Computed values

Calculations on IrCuAu in P4/nmm with r2SCAN yield a shear modulus of 61.7 GPa, a Young's modulus of 168 GPa, a lateral contraction ratio ν of 0.36, a mass per unit volume of 17.3 g/cm3, a K of 194 GPa and a universal anisotropy factor A_U of 0.87.
With r2SCAN, we obtain for BaRh3In2 in P6/mmm a shear modulus of 52.5 GPa, a Young's modulus of 135 GPa, a lateral contraction ratio ν of 0.29, a mass per unit volume of 8.90 g/cm3, a K of 102 GPa and a universal anisotropy factor A_U of 0.20.